Computed values

When Zn2SeTe (space group P3m1) is calculated with DFT-PBE, the elastic Debye temperature is 236.8 K. We ran DFT-PBEsol on Pb2SnTiO6 (space group P4/mmm) and found that its lattice constant a is 4.010 Å, its lattice constant c is 7.967 Å, its density is 8.774 g/cm³, its mean distance to the nearest neighbour is 2.131 Å, its shortest distance from Pb to its first shell of neighbours is 2.769 Å and its longest distance from Pb to its first shell of neighbours is 2.884 Å. We ran DFT-PBE on fluorite-type PtIn2 (remark: without LO-TO splitting) and found that its highest zone-center phonon is 132 cm-1. When Bi2O2Te (space group I4/mmm, No. 139) is calculated with DFT-r2SCAN (remark: doubtful: the gap is so narrow that the bands may be crossed or inverted), the theoretical smallest direct gap is 1.410 eV.